| crystal | space group | case | theory | E_surf [J/m2] |
|---|---|---|---|---|
| Co5Pt6Ni | Immm | (001) surface plane, 11.3 Å film | MACE-MPA-0 (machine-learned potential) | 2.14 |